Computed values

## one Au atom on free-standing monolayer 1H-WSe2 with O in place of one Se of the upper face, where it lands from above, in a periodic sheet of 81 atoms
r²SCAN+rVV10 results
ε$_{HOMO}$ relative to E$_{vac}$ on the atom's side: -5.11 eV
LUMO level, with the atom-side vacuum level as zero: -4.46 eV

## tetragonal (P42/nmc) ZrO2 with Ba on 9.38% of the cation sites and compensating vacancies on 4.69% of the O sites, stress-free, one quasi-random Zr29Ba3O61 cell
HSE06 results
remark: not checked against measurements; the tetragonal cell is distorted, and is tetragonal only on average
shortest edge length of the pseudo-cubic unit cell: 5.147 angstrom
b$_{pc}$ (a$_{pc}$ ≤ b$_{pc}$ ≤ c$_{pc}$): 5.175 angstrom
maximum pseudocubic lattice parameter: 5.207 angstrom

## AsGa, vacancy-H pair ($\mathrm{V_{Ga}}$–$\mathrm{H_{i}}$), charge 0, spin 1, about Cs symmetry, nucleus: As with 4 Ga at 2.45 to 2.48 Å, 4.08 Å from the atom with the most spin, mean of 2 alike
HSE06 results
remark: the ground state is unsure; the isotropic part lacks core polarization; in a test radical the isotropic part was over 25% off the all-electron value
⁷⁵As isotropic hfcc: 13.3 MHz
⁷⁵As anisotropic hyperfine constant b (A∥ = a + 2b): 8.76 MHz

## the reaction SiHCl* → SiCl* + H* on Si-terminated IrSi(011) (axes b < a < c)
rev-vdW-DF2 results
remark: not checked against measurements
reaction energy E$_{rxn}$, non-interacting separate adsorbates: 0.06 eV

## HNMe2 adsorbed on aminated monoclinic HfO2(001), with 3.8 bridging NH2 and 3.8 bridging OH per nm², coverage 0.95 per nm², intact
ωB97M-V//r²SCAN+rVV10 results
remark: not checked against measurements; the surface is metastable, as it has a lower form
adsorption energy E$_{ads}$ (negative = exothermic): -0.93 eV

## Na adatom on free-standing 1H-MoS$_{2}$ monolayer with a θ = 21.8° 5-7 tilt GB featuring S-S bonds
RPBE on r²SCAN+rVV10 geometries results
remark: not checked against measurements
cross-layer diffusion barrier starting at the landing site: 3.39 eV

## 2×1-reconstructed (100) face of silicon with one hydrogen atom chemisorbed on every dimer atom, band of the C-H stretch of CH3 bonded to N (one mode per cell) at the reacting site after the step Si-H* + Hf(NEtMe)4 → Si-NEtMe* + HfH(NEtMe)3, 1.2 nm² cell
rev-vdW-DF2 results
remark: not checked against measurements; the product may have lower forms
integrated IR absorption intensity per cell, polarised along the surface normal: 18 km/mol

## free-standing (001)-oriented anatase TiO$_{2}$ film (I41/amd, 10 cation layers thick), bare
r²SCAN+rVV10 results
remark: not checked against measurements
mean Bader charge of the cations in cation layer 1, counted inward from the surface and averaged over the two faces: 2.28 e
mean Bader charge of the cations in cation layer 2, counted inward from the surface and averaged over the two faces: 2.36 e
mean Bader charge of the cations in cation layer 3, counted inward from the surface and averaged over the two faces: 2.36 e
mean Bader charge of the cations in cation layer 4, counted inward from the surface and averaged over the two faces: 2.36 e
mean Bader charge of the cations in cation layer 5, counted inward from the surface and averaged over the two faces: 2.36 e

## amorphous multicomponent oxide with In, Ga and Zn cations in a mole ratio of 3:1:2, Ga atom (neighbours O at 1.85, 1.94, 1.97, 1.99 and 2.04 Å; nearest metal Ga at 2.84 Å; 4.25 Å from the defect) at an O vacancy holding one H (charge 0; as H on metal; the missing O was bonded to 3 In and 1 Ga; nearest metals Zn at 1.7 Å, Ga at 1.8 Å, In at 2.5 Å, Zn at 2.9 Å and Zn at 3.5 Å)
r2SCAN results
remark: not checked against measurements; a learned potential made the glass; this method's Ga and In couplings were 30 to 70% too small in two measured radicals; the isotropic part lacks core polarization; this form is never the stable one in HSE06
isotropic hyperfine coupling a$_{iso}$ of gallium-69: 51.9 MHz
principal ⁶⁹Ga hyperfine coupling constant of smallest magnitude: 50.0 MHz
principal ⁶⁹Ga hyperfine coupling constant of intermediate magnitude: 50.4 MHz
⁶⁹Ga hyperfine principal value (largest in magnitude): 55.3 MHz

## rutile GeO2 (P42/mnm), C on O's site, neutral
HSE06 results
distance between C and its 3 nearest Ge neighbours: 1.95 angstrom
stretching force constant between carbon and each of its 3 nearest germanium atoms: 14.5 eV/Å²

## isolated neutral Al–Cr diatomic system, lowest electronic state found, relative to the separate atoms
scalar-relativistic MP2 results
remark: not checked against measurements
interaction potential at an internuclear distance of 0.45 Å: 892.2 eV
interaction potential at an internuclear distance of 0.5 Å: 658.5 eV
interaction potential at an internuclear distance of 0.6 Å: 387.9 eV
interaction potential at an internuclear distance of 0.7 Å: 247.9 eV
interaction potential at an internuclear distance of 0.8 Å: 162.1 eV
interaction potential at an internuclear distance of 1 Å: 64.29 eV

## pristine Rh(111), surface Rh atom (bonded to 9 Rh, and to 2 C of the adsorbate; 0.1 Å below the adsorbate-free surface's top heavy atom; one of 2 alike) beside intact adsorbed benzotriazole, coverage 1.01 per nm²
PBEsol ΔSCF on r²SCAN+rVV10 geometries results
remark: its lab check passed, but had no case like this
Rh 3d5/2 BE (vs. E$_{F}$, one-point calibration to experiment): 307.00 eV
XPS chemical shift of Rh 3d5/2 from the substrate component: -0.22 eV

## 3C-SiC (F-43m) with P on 6.25% of the Si sites (3.0×10²¹ cm⁻³), periodic array of neutral dopants, at the undoped r2SCAN lattice, no spin-orbit coupling
HSE06 on r²SCAN geometries results
remark: not checked against measurements
height of the Fermi level above the conduction band bottom: 0.986 eV

## reaction CH$_{3}$COOH + Sn(OH)$_{3}$(OSn(OH)$_{3}$) → Sn(OH)$_{3}$(OC(O)(CH$_{3}$)) + Sn(OH)$_{4}$ in aqueous solution, undissociated molecules at 1 mol/L in pure water, no explicit solvent
ωB97M-V/SMD//B3LYP-D4 results
remark: checked against only a few measurements
Gibbs free energy change for the reaction at 25 °C: 12.2 kJ/mol
E$_{el}$(products) − E$_{el}$(reactants): 27.0 kJ/mol

## non-crystalline Ta$_{2}$O$_{5}$ with 4.7 surface OH groups per square nanometer, reaction [C5H13O2Si]* + Ru(tmm)(CO)3 → [C5H13O2Si]Ru(tmm)(CO)2* + CO (Ru(tmm)(CO)3 = tricarbonyl(trimethylenemethane)ruthenium) at a full inhibitor layer of trimethoxy(propyl)silane (bound by Si(nPr)(OMe)3 + H* → SiC5H13O2* + CH4O; 1.6 per nm²), less one molecule per cell,, 1.27 nm² cell, gas at 10 Pa
transition-state theory on HSE06-D3(BJ)//r²SCAN+rVV10 results
remark: not checked against measurements; an unconfirmed saddle; one patch of a glass that a learned potential made; the slab has a lower form; with estimated vibrations
log10 k$_{fwd}$ (k$_{fwd}$ in s⁻¹, adsorbed reactant) at 250 °C: -7.1

## gas-phase ion-pair formation e⁻ + SnMe3(acac) → SnMe2(acac)⁺ + CH3⁻ + e⁻, acac: acetylacetonato
B2GP-PLYP-D3(BJ)//ωB97X-D3(BJ) results
remark: not checked against measurements
0 K thermochemical threshold energy: 7.68 eV

## CdTi$_{2}$ (I4/mmm), r2SCAN structure
HSE06 + Boltzmann transport with a constant mean free path results
remark: the same calculation in r2SCAN missed its lab check
Hall carrier density at 295 K from the absolute value of the average Hall coefficient: 1.38 ×10²² cm⁻³
μ$_{H}$(295 K) per nm of mean free path: 1.98 cm2/V·s

## amorphous multicomponent oxide with In, Ga and Zn cations in a mole ratio of 1:1:4, O atom (bonded to 1 In, 1 Ga and 2 Zn; 2.93 Å from the defect) at an O vacancy holding one H (charge +1; as H on metal; the missing O was bonded to 1 In and 2 Zn; nearest metals Zn at 1.8 Å, In at 2.0 Å, Zn at 3.0 Å, Zn at 3.1 Å and Ga at 3.1 Å)
LAK on r²SCAN geometries results
remark: such values missed their lab check; a learned potential made the glass; the sign means little, as η is near 1
¹⁷O quadrupolar coupling constant C_Q: -3.06 MHz

## tetragonal Bi$_{2}$Pd, r2SCAN structure
LAK + Boltzmann transport with a constant mean free path results
remark: the same calculation in r2SCAN missed its lab check; without dispersion, so weakly bound layers or chains may lie too far apart; the lattice has imaginary phonons at 295 K in one or more functionals
ordinary low-field Hall coefficient R$_{H}$ for B ∥ a at 295 K (negative for electrons): -2.30 ×10⁻¹⁰ m³/C
normal Hall coefficient at 295 K in a weak magnetic field parallel to c (negative for n-type conduction): -2.93 ×10⁻¹⁰ m³/C
ordinary ⟨R$_{H}$⟩ (295 K, B → 0, orientation average): -2.51 ×10⁻¹⁰ m³/C

## monoclinic Ga$_{2}$O$_{3}$, C-H pair ($\mathrm{C_{O}}$–$\mathrm{H_{i}}$), in its lowest form at each charge
HSE06 results
remark: its two charges lie on unlike sites or axes; not checked against measurements
(+3/+1) charge transition level above the VBM at -1.5% hydrostatic volume change: 2.335 eV
(+3/+1) charge transition level above the VBM at +1.5% hydrostatic volume change: 2.342 eV
CTL (+3/+1) referenced to the valence band edge, +2% in-plane biaxial strain on (001): 1.972 eV
CTL (+3/+1) referenced to the valence band edge at -1% strain, uniaxial loading along [100]: 2.453 eV
CTL (+3/+1) referenced to the valence band edge at +1% strain, uniaxial loading along [100]: 2.222 eV

## surface V_Si on Zr$_{2}$Si(101) (CuAl$_{2}$ prototype, Si/Zr termination), ideal cut, lowest-energy termination
RPBE results
remark: the same calculation in r2SCAN missed its lab check on pure metals' adatoms; uses lower magnetic states in which it wasn't relaxed; this ideal face wouldn't be stable in equilibrium; the path runs obliquely to this direction
diffusion barrier E$_{m}$ along [-1-11]: 1.99 eV
diffusion activation energy parallel to [-1-11], including the defect formation energy, for the stoichiometric crystal at 300 °C: 3.25 eV
migration energy perpendicular to [-1-11]: 1.99 eV
diffusion activation energy normal to [-1-11], including the defect formation energy, for the stoichiometric crystal at 300 °C: 3.25 eV

## amorphous multicomponent oxide with In, Ga and Zn cations in a mole ratio of 4:2:3, 12 O atoms (those within 4 Å of the defect) at an O vacancy (charge +2; the missing O was bonded to 2 In, 1 Ga and 1 Zn; nearest metals Zn at 1.8 Å, Ga at 2.5 Å, In at 2.6 Å, In at 2.7 Å and Zn at 3.5 Å)
r2SCAN results
remark: not checked against measurements; a learned potential made the glass; the structure isn't a minimum in HSE06; without the cell's charged background, about 0.2 eV higher per unit of positive charge
mean O 1s ΔBE (initial state, same atoms, defective minus defect-free): 0.06 eV

## splitting of a free AlCl(NH3) molecule into neutral Al(NH3) and Cl fragments
CCSD(T)//ωB97X-D3(BJ) results
remark: not checked against measurements; a structure keeps a stray imaginary mode
energy required to break the bond at T = 0 K: 5.12 eV

## gas-phase dissociative ionization e⁻ + Hf(NMe2)(OH)3 → Hf(NMe2)(OH)2 + OH⁺ + 2 e⁻
r²SCAN-D4//ωB97X-D3(BJ) results
remark: not checked against measurements
0 K thermochemical threshold energy: 18.46 eV